- MgHg5S2Te4 (space group P3m1), biaxially strained by +2.4% in the (0001) plane, cell otherwise fixed: TM energy relative to the unstrained cell 10.49 meV/atom, mean in-plane stress, positive in tension 2.137 GPa
- Y3Pd2In3 (space group P-62m), (0001) plane strained biaxially by -2.4%: PET-MAD-S 1.6 (machine-learned potential) energy relative to the unstrained cell 7.749 meV/atom, mean in-plane stress, positive in tension -2.108 GPa